rev-vdW-DF2//r2SCAN+rVV10 predicts that the ligand transfer F* + Ga(CH3)3 → CH3* + GaF(CH3)2, which hands CH3 to a top Al atom (originally bonded to 6 F) on six-coordinate site of α-AlF3(01-12) (1.92 nm² cell) (remark: not checked against measurements) has an energy of the most strongly bound state found (relative to the separated reactants) of -1.85 eV and a reaction energy (from the most strongly bound state found to the separated products) of 2.50 eV.